First-principles data

compound & space group & system & functional & remark & ΔE_sub [eV] \\
\hline
In7N6As & P1, #1 & O dopant on a N site (ON) (site 3 of 6), on 1 of 12 sublattice sites & MACE-MPA-0 (machine-learned potential) & - & -2.79 \\
L12 MnNi3 & Pm-3m & Mo substituting for Mn, 1 in 8 & DFT-PBEsol & - & -0.13 \\
CuHf2Bi3 & P-4m2, #115 & Sb dopant on a Bi site (SbBi) (8-fold site), on 1 of 12 sublattice sites & r2SCAN+D3(BJ)+SOC & - & -0.76 \\
chalcopyrite magnesium germanium arsenide & - & Se dopant on a Ge site (SeGe), on 1 of 8 sublattice sites & DFT (r2SCAN) & - & 1.99 \\
Ru2Si & Pnma, #62 & Fe dopant on a Ru site (FeRu) (site 2 of 2), on 1 of 16 sublattice sites & hybrid DFT (HSE06) & doubtful: it includes the strain energy of another functional's geometry & 0.68 \\
2H-TaS2 & P63/mmc & Rh substituting for Ta, 1 in 8 & r2SCAN+rVV10 & - & 1.74 \\
Ba4CaInAl5 & P-6m2 & Hg substituting for Al (4-fold site), 1 in 20 & r2SCAN+SOC & doubtful: it includes the strain energy of another functional's geometry & -0.29 \\
ScPd4As2 & P42/mnm & P substituting for As, 1 in 8 & PET-OMat-S (machine-learned potential) & - & -0.65 \\
scheelite-type BaMoO4 & I41/a & Mn substituting for Mo, 1 in 4 & hybrid DFT (HSE06) & - & 5.12 \\
Cs2NaLiTe2 & P-4m2 & Br substituting for Te, 1 in 8 & DFT-PBEsol & - & 0.31 \\
LaAsO4 & I41/a & Ge substituting for As, 1 in 4 & PET-OMat-S (machine-learned potential) & - & 0.85 \\
iridium oxide & P42/mnm, #136 & Te dopant on an Ir site (TeIr), on 1 of 16 sublattice sites & DFT-PBEsol & - & 0.90 \\